Simulation summary

crystal	space group	system	method	remark	formation energy [eV]
SnGa2Y5	Fmmm	neutral missing Y atom (3-fold site), 32-atom cell, μ_i = μ_i(pure element)	DFT-PBEsol	doubtful: it relaxed to a cell whose proportions differ from the given one's by over 8%	2.26
Hf2ZrTiO8	C2/m	neutral O vacancy (next to 1 Hf, 1 Ti and 1 Zr), 36-atom cell, from the pure elements	DFT-HSE06	doubtful: it includes the strain energy of another functional's geometry	6.72
ZnRhSc2	Fm-3m	neutral Sc-on-Zn antisite, 32-atom cell, μ_i = μ_i(pure element)	PET-OMAD-S (machine-learned potential)	-	1.46
VTi3Ge4Si4	C2	neutral missing Ge atom (next to 3 Ge, 2 Si, 2 Ti and 3 V), 36-atom cell, μ_i = μ_i(pure element)	MACE-MPA-0 (machine-learned potential)	-	1.29